Simulation summary

orthorhombic Ru3 Zn1 Zr4 (Pmmm), 99Ru Mössbauer spectroscopy by r²SCAN -> average Mössbauer isomer shift (IS) referenced to ruthenium metal 0.01 mm/s
Tl3Bi2CrTe6 (C2/m) by HSE06 -> calculated minimum vertical gap between the valence and conduction bands 0.55 eV
LaCr3Ti4O12 (Im-3) by r2SCAN+U -> logarithmic derivative of the magnetic moment with respect to volume 0.11, hydrostatic bulk modulus 220 GPa
cubic At6 Rb2 Zr1 (Fm-3m) by r2SCAN+rVV10 -> formation energy -1.14 eV per atom
monoclinic C4H4BrCsN2O3 (P21/c) by r2SCAN+rVV10 -> energy above hull (E_hull) 86 meV per atom, cohesive energy of the solid 4.83 eV per atom, crystal density 2.76 g cm⁻³
trigonal Ga1 Ge2 Sr1 (P-3m1) by r²SCAN -> real relative permittivity (n² − k²) at 633 nm 14, imaginary part of the dielectric function at 633 nm 19
monoclinic Cr1 Mn1 O4 (P2/c) by r2SCAN+U -> average QTAIM charge of Mn 2.05 e, average QTAIM charge of Cr 2.09 e, average QTAIM charge of O -1.04 e
SrCuVSe3 (P21/m) by r²SCAN -> abs(CQ) for Cu 9.56 MHz, highest pure quadrupole resonance frequency of copper 5.50 MHz, EFG Vzz (V) -3.05 ×10²¹ V/m², V quadrupolar asymmetry parameter ηQ 0.53, abs(CQ) for V 3.83 MHz, highest pure quadrupole resonance frequency of vanadium 0.797 MHz
tetragonal Au4 Ge1 La2 Zn3 (P-4m2) by r²SCAN -> colour parameter L* 84, CIE a* 0.00, CIELAB b* 7, metric chroma C*ab 7
monoclinic Au4 Pd3 Y2 (C2/m) by r²SCAN -> 4d orbital population per Y atom (occupied states) 2.1, occupied Y 4d band centre relative to EF -3.19 eV, 4d orbital population per Pd atom (occupied states) 9.4, occupied Pd 4d band centre relative to EF -2.69 eV, 5d orbital population per Au atom (occupied states) 9.6, occupied Au 5d band centre relative to EF -4.68 eV
tetragonal Ca1 Mg4 Zn2 (P42/mnm) by r²SCAN -> volume 22.3 Å³ per atom
tetragonal Ba2 In1 Ir1 N1 (P4/mmm) by r2SCAN+rVV10 -> minimum iridium–nitrogen bond distance d_min 1.87 Å, minimum barium–nitrogen bond distance d_min 2.97 Å, minimum barium–indium bond distance d_min 3.52 Å
rhombohedral K1 Po2 Y1 (R-3m) by r2SCAN+rVV10 -> mean Bader atomic volume of potassium 22.7 Å^3, mean Bader atomic volume of yttrium 17.4 Å^3, mean Bader atomic volume of polonium 54.6 Å^3
HfIr3 (Pm-3m) by r²SCAN -> EFG Vzz (Hf) 0.00 ×10²¹ V/m²
rhombohedral Ca1 La1 P1 Te1 (R3m) by r2SCAN+rVV10 -> effective mass of electrons in the (001) plane 0.40 m₀, electron effective mass along c 0.41 m₀
monoclinic Ga2 Mg3 Sr4 (C2/m) by r²SCAN -> EFG Vzz (Ga) 4.55 ×10²¹ V/m², Ga quadrupolar asymmetry parameter ηQ 0.27, abs(CQ) for Ga 18.8 MHz, highest pure quadrupole resonance frequency of gallium 9.52 MHz
cubic As1 Cu3 O4 (P-43m) by r²SCAN -> 3d orbital population per Cu atom (occupied states) 9.8, occupied Cu 3d band centre relative to EF -1.15 eV, 4s orbital population per As atom (occupied states) 0.6, occupied As 4s band centre relative to EF -11.74 eV, 4p orbital population per As atom (occupied states) 1.3, occupied As 4p band centre relative to EF -8.13 eV
tetragonal In3 Mg1 Pd4 (I4/mmm) by r²SCAN -> Pd 4d contribution to N(EF) in states per eV per Pd atom 0.20, In 5s contribution to N(EF) in states per eV per In atom 0.073, In 5p contribution to N(EF) in states per eV per In atom 0.36
orthorhombic Ni2 Sn1 Tb2 (Immm) by r²SCAN -> ωp 3.52 eV, root-mean-square Fermi velocity 3.86 ×10⁵ m/s, ρλ 16.6 ×10⁻¹⁶ Ω m², minimum unscreened plasma frequency 2.93 eV, max. plasma freq. 3.85 eV, resistivity × MFP along the best axis 14.7 ×10⁻¹⁶ Ω m²
orthorhombic Ag4 Al1 Zn1 (Cmmm) by r²SCAN -> real relative permittivity (n² − k²) at 633 nm -13, imaginary part of the dielectric function at 633 nm 5.2
CuCoGaO4 (Imma) by r2SCAN+U -> single-crystal elastic constant C11 298 GPa, single-crystal elastic constant C12 106 GPa, single-crystal elastic constant C13 158 GPa, single-crystal elastic constant C22 318 GPa, single-crystal elastic constant C23 154 GPa, single-crystal elastic constant C33 264 GPa
HfZr4N (C2/c) by r²SCAN -> average imaginary part of the interband relative permittivity (800–2500 nm) 39
tetragonal Pt3 Rh1 Sc2 Si4 (P-4m2) by r²SCAN -> minimum platinum–silicon bond distance d_min 2.34 Å, minimum rhodium–silicon bond distance d_min 2.42 Å, minimum scandium–silicon bond distance d_min 2.98 Å
monoclinic Hf1 Te6 Tl2 U2 (C2/m) by r2SCAN+rVV10 -> Te 5p contribution to N(EF) in states per eV per Te atom 0.013
trigonal Au2 Ca3 P4 Zn2 (P-3m1) by r²SCAN -> interband part of Im ε(ω) at a photon energy of 3 eV 14, interband part of Im ε(ω) at a photon energy of 5 eV 8.3
orthorhombic Ca3 Mn2 O7 (Cmcm) by r2SCAN+U -> band gap pressure coefficient 24.6 meV/GPa, calculated bandgap volume deformation potential αV -4.12 eV, calculated change in the smallest direct energy gap per unit volumetric strain -4.12 eV, logarithmic derivative of the magnetic moment with respect to volume 0.45, hydrostatic bulk modulus 167 GPa
monoclinic As2 Ge3 P1 (C2/m) by r2SCAN+rVV10 -> ratio of bulk to shear moduli (K/G) 1.34, longitudinal wave velocity 3.77 km/s, transverse sound velocity 2.31 km/s, Debye velocity 2.55 km/s, characteristic Debye temperature Θ 267 K, minimum lattice contribution to the thermal conductivity 0.58 W/mK
orthorhombic Ca2 Cu1 Mg2 (Cmc21) by r²SCAN -> real relative permittivity (n² − k²) at 633 nm -14, imaginary part of the dielectric function at 633 nm 9.5
triclinic C7H13O8N (P1) by r2SCAN+rVV10 -> energy above hull (E_hull) 149 meV per atom, cohesive energy of the solid 4.56 eV per atom, crystal density 1.63 g cm⁻³
MgPt2Ag (I4/mmm) by r²SCAN -> ρλ along the worst axis 12.7 ×10⁻¹⁶ Ω m²
orthorhombic Al3 Ir4 Mn1 (Pmmm) by r²SCAN (remark: metallic, and in good metals electrons carry most of the heat) -> ratio of bulk to shear moduli (K/G) 1.90, longitudinal wave velocity 5.44 km/s, transverse sound velocity 3.03 km/s, Debye velocity 3.37 km/s, characteristic Debye temperature Θ 421 K, minimum lattice contribution to the thermal conductivity 1.1 W/mK
triclinic C20H28Ag2N4O10S2 (P-1) by r2SCAN+rVV10 -> single-crystal elastic constant C11 21.5 GPa, single-crystal elastic constant C12 11.9 GPa, single-crystal elastic constant C13 14.2 GPa, single-crystal elastic constant C22 29.0 GPa, single-crystal elastic constant C23 12.3 GPa, single-crystal elastic constant C33 37.4 GPa